Simulation summary

HSE gives Li₃CuTiSe₄ (P-42m) a theoretical least direct gap of 2.84 eV.